First-principles data

* C2H6(a) → C2H5(a) + H(a) on the Ru(10-11) facet: rev-vdW-DF2 (remark: this method missed its lab check) forward activation barrier from the adsorbed reactant 0.50 eV, apparent activation energy relative to the gas-phase reactant 0.15 eV
* the reaction CH2NH* → CHNH* + H* on Ni/Si-terminated NiSi(111): r2SCAN+rVV10//rev-vdW-DF2 (remark: the same calculation in rev-vdW-DF2 missed its lab check) forward activation barrier from the adsorbed reactant 0.86 eV, apparent activation energy relative to the gas-phase reactant -1.91 eV
* SiBr2N(CH3)2(a) → SiBrN(CH3)2(a) + Br(a) on the Si-terminated (10-12) face of TaSi2: rev-vdW-DF2 (remark: this method missed its lab check) forward activation barrier from the adsorbed reactant 0.38 eV
* the reaction COH* → CO* + H* on Ir(211): r2SCAN+rVV10//rev-vdW-DF2 (remark: the same calculation in rev-vdW-DF2 missed its lab check) forward activation barrier from the adsorbed reactant 0.46 eV
* Al(CH3CH(CH2)CH3)2(Me-amd)* → Al(CH3CH(CH2)CH3)(Me-amd)* + CH3CH(CH2)CH3* on the Al/Sc-terminated Al3Sc(111) surface, Me-amd: N,N'-dimethylacetamidinate: optB88-vdW//rev-vdW-DF2 (remark: the same calculation in rev-vdW-DF2 missed its lab check) forward activation barrier from the adsorbed reactant 0.69 eV, apparent activation energy relative to the gas-phase reactant -1.02 eV
* CH3CH(CH2)NC(CH3)O(a) → CH3CH(CH)NC(CH3)O(a) + H(a) on the Co(0001) facet: r2SCAN+rVV10//rev-vdW-DF2 (remark: the same calculation in rev-vdW-DF2 missed its lab check) forward activation barrier from the adsorbed reactant 0.66 eV
* surface reaction CH2CHCCH* → CH2CHCC* + H* on the Si-terminated PtSi(011) surface (axes b < a < c): RPBE//rev-vdW-DF2 forward activation barrier from the adsorbed reactant 2.18 eV, apparent activation energy relative to the gas-phase reactant 0.07 eV
* reaction CHCCH* → CHC* + CH* on Si-terminated IrSi(011) (axes b < a < c): r2SCAN+rVV10//rev-vdW-DF2 (remark: the same calculation in rev-vdW-DF2 missed its lab check) forward activation barrier from the adsorbed reactant 1.92 eV